Compound; Space group; Method; Remark; ΔH_mix relative to Ba5Ta4O15 (P-3m1) and Sr5Ta4O15 (P-3m1) [meV/atom]
barium strontium tantalum oxide Ba2Sr3Ta4O15; P3m1; SevenNet-l3i5 (machine-learned potential); doubtful: the cell and its end members may not have kept one structure; 4.394